First-principles data

compound; space group; functional; result
tetragonal LaFeSn3; I4mm, tetragonal; DFT (r2SCAN); "average QTAIM charge of La 1.47 e; average QTAIM charge of Fe -0.25 e; average QTAIM charge of Sn -0.40 e"
orthorhombic Na2AgAlP2; Ibam, orthorhombic; DFT (r2SCAN); "Vzz(Na) 0.48 ×10²¹ V/m²; η of the EFG at Na 0.64; Na NQCC (absolute value) 1.21 MHz; highest ν_NQR(Na) 0.645 MHz; Vzz(Ag) 2.74 ×10²¹ V/m²; η of the EFG at Ag 0.32"
tetragonal Ba5Sb3O; I4/mcm, tetragonal; hybrid DFT (HSE06); "computed minimum direct band gap 0.57 eV; computed Eg (with SOC) 0.51 eV"
NdTe2Se; Cmcm; r2SCAN+rVV10; "imaginary part of the interband dielectric function at 3 eV 3.2; imaginary part of the interband dielectric function at 5 eV 10"